Cu2AuAgSr2Si4 [C222, orthorhombic] | PBEsol+SOC | density of states within about 0.2 eV of the Fermi level: 0.313 states/eV per atom